Simulation summary

When a (110)-cut slab of AuInSn₂ (ca. 7 Å thick, in the ordered crystal's own setting, outermost In sites occupied by Cu) is calculated with WC, the E_vac − EF is 4.30 eV.

In the lab, CrB (Cmcm) shows a work function of 3.03 eV (298 K). When the (001) surface of CrB in Cmcm (8.7 Å film) is calculated with PBEsol, the E_vac − EF is 4.81 eV.

When a substitutional sulfur impurity at the iodine site in a sheet of LuTlPI (with 25% sulfur) is calculated with PBEsol (remark: doubtful), the E_vac − EF is 5.34 eV.

When La₂CdSi(010) in No. 38 (thickness t = 6.8 Å) is calculated with PBE, the E_vac − EF is 3.03 eV.